Simulation summary

When a (10-10) surface slab of SnCu (~11 Å thick, outermost Sn replaced by Al) is calculated with r²SCAN+rVV10 (remark: doubtful), the electronic density of states near the Fermi level (within about 0.2 eV) is 0.427 states/eV per atom.
We ran DFT (PBEsol) on a Pb3C2Ge(11-20) slab (space group P3m1) (6.0 Å slab) and found that its electronic density of states near the Fermi level (within about 0.2 eV) is 0.206 states/eV per atom.
We ran RPBE on a CoIr2(0001) slab (space group P-3m1) (6.4 Å slab) and found that its electronic density of states near the Fermi level (within about 0.2 eV) is 1.558 states/eV per atom, its DOS spin polarization near E_F is 17.98 % and its max. atomic spin moment m_s is 1.873 Bohr magnetons.
When a MoPt2-type VPt2(0 1 0) slab (7.6 Å slab) is calculated with DFT (PBE), the electronic density of states near the Fermi level (within about 0.2 eV) is 1.129 states/eV per atom.
We ran DFT (PBE) on the (100) surface of Pt2InAs (space group Pmn21) (3.7 Å film) and found that its electronic density of states near the Fermi level (within about 0.2 eV) is 0.633 states/eV per atom.
When a NbMo2(1 0 0) slab (space group Fmmm) (6.4 Å slab) is calculated with DFT (PBE), the electronic density of states near the Fermi level (within about 0.2 eV) is 1.417 states/eV per atom.
When a (100) film of NbMo (about 8 Å thick, with Re for the outermost Mo) is calculated with WC (remark: doubtful), the electronic density of states near the Fermi level (within about 0.2 eV) is 0.953 states/eV per atom.
When a (001) surface slab of TiSi2 (~8 Å thick, outermost Ti replaced by Ta) is calculated with DFT (PBEsol), the electronic density of states near the Fermi level (within about 0.2 eV) is 0.705 states/eV per atom.
When the (010) surface of Ca2ZnSn (space group Amm2) (8.7 Å film) is calculated with DFT (PBE), the electronic density of states near the Fermi level (within about 0.2 eV) is 0.699 states/eV per atom.
When HfVTe4 (space group P2/m) is calculated with DFT (LDA), the electronic density of states near the Fermi level (within about 0.2 eV) is 0.583 states/eV per atom, the DOS spin polarization near E_F is 51.90 % and the max. atomic spin moment m_s is 1.176 Bohr magnetons.
We ran DFT (r2SCAN) on the (10-10) surface of PdNi2 (space group P-3m1) (11.4 Å film) and found that its electronic density of states near the Fermi level (within about 0.2 eV) is 0.949 states/eV per atom, its DOS spin polarization near E_F is -69.89 % and its max. atomic spin moment m_s is 0.944 Bohr magnetons.
We ran rev-vdW-DF2 on a Cu2GaAl2(11-20) slab (space group P3m1) (6.2 Å slab) (remark: doubtful) and found that its electronic density of states near the Fermi level (within about 0.2 eV) is 0.272 states/eV per atom.
We ran DFT (PBE) on a W5Mo(0 1 0) slab (space group Cmmm) (6.8 Å slab) and found that its electronic density of states near the Fermi level (within about 0.2 eV) is 0.941 states/eV per atom.
When a (11-20) surface slab of Ca2N (~9 Å thick, outermost Ca replaced by Sr) is calculated with rVV10, the electronic density of states near the Fermi level (within about 0.2 eV) is 0.410 states/eV per atom.
When a MnP-type PdSi(1 0 0) slab (11.2 Å slab) is calculated with DFT (PBEsol), the electronic density of states near the Fermi level (within about 0.2 eV) is 0.413 states/eV per atom.
When hexagonal diamond Sn is calculated with DFT (LDA), the electronic density of states near the Fermi level (within about 0.2 eV) is 0.050 states/eV per atom.
When Al2CoCu (space group P4/mmm) is calculated with DFT (r2SCAN), the electronic density of states near the Fermi level (within about 0.2 eV) is 0.452 states/eV per atom and the mean carrier speed at the Fermi energy is 4.444 10⁵ m/s.
We ran DFT (PBEsol) on a Ti2HgSn(1 1 0) slab (space group Pmmm) (7.3 Å slab) and found that its electronic density of states near the Fermi level (within about 0.2 eV) is 1.321 states/eV per atom.
When the (100) surface of SmPd2Ga2 (space group I4/mmm) (4.1 Å film) is calculated with DFT (LDA) (remark: doubtful), the electronic density of states near the Fermi level (within about 0.2 eV) is 2.479 states/eV per atom.
We ran DFT (PBEsol) on a TiMoN2(10-10) slab (space group P-3m1) (7.4 Å slab) and found that its electronic density of states near the Fermi level (within about 0.2 eV) is 0.561 states/eV per atom.
When a (100) surface slab of MgW (~12 Å thick, outermost Mg replaced by In) is calculated with DFT (PBEsol), the electronic density of states near the Fermi level (within about 0.2 eV) is 0.690 states/eV per atom.
We ran DFT (PBE) on an InTe(0 0 1) slab (space group Fm-3m) (15.7 Å slab) and found that its electronic density of states near the Fermi level (within about 0.2 eV) is 0.481 states/eV per atom.
When the (010) surface of AgCuAl2 (space group Cm) (8.9 Å film) is calculated with PBE+D3(BJ) (remark: doubtful), the electronic density of states near the Fermi level (within about 0.2 eV) is 0.299 states/eV per atom.
We ran RPBE on a ScVC2(11-20) slab (space group R-3m) (6.1 Å slab) and found that its electronic density of states near the Fermi level (within about 0.2 eV) is 0.244 states/eV per atom.
We ran DFT (LDA) on MnFeNi2 (space group P4/mmm) and found that its electronic density of states near the Fermi level (within about 0.2 eV) is 1.229 states/eV per atom, its mean carrier speed at the Fermi energy is 2.521 10⁵ m/s, its DOS spin polarization near E_F is -12.87 % and its max. atomic spin moment m_s is 2.827 Bohr magnetons.
When ReWS4 (space group Pm) is calculated with PBE+D3(BJ), the electronic density of states near the Fermi level (within about 0.2 eV) is 0.441 states/eV per atom.
When Ni3Sn4 (space group C2/m) is calculated with optB88-vdW, the electronic density of states near the Fermi level (within about 0.2 eV) is 0.465 states/eV per atom.
We ran DFT (PBEsol) on the (010) surface of CrTaO4 (space group Cmmm) (9.8 Å film) and found that its electronic density of states near the Fermi level (within about 0.2 eV) is 0.178 states/eV per atom and its DOS spin polarization near E_F is 99.89 %.
We ran DFT (PBEsol) on a (10-10) surface slab of AuCdSn2 (ca. 12 Å thick, in the ordered crystal's own setting, outermost Sn sites occupied by Si) (remark: doubtful) and found that its electronic density of states near the Fermi level (within about 0.2 eV) is 0.401 states/eV per atom.
We ran DFT (PBE) on SnSi2CGe2 (space group Cm) and found that its electronic density of states near the Fermi level (within about 0.2 eV) is 0.167 states/eV per atom.
When VTaC2 (space group P4/mmm) is calculated with DFT (r2SCAN), the electronic density of states near the Fermi level (within about 0.2 eV) is 0.486 states/eV per atom, the mean carrier speed at the Fermi energy is 5.396 10⁵ m/s, the Hill shear modulus is 230.4 GPa, the polycrystalline Young's modulus (Hill) is 558.3 GPa, the elastic constant C11 is 631.6 GPa and the elastic constant C12 is 214.2 GPa.
When the (100) surface of Ga4AlBi5 (space group Imm2) (6.7 Å film) is calculated with DFT (PBEsol), the electronic density of states near the Fermi level (within about 0.2 eV) is 0.161 states/eV per atom.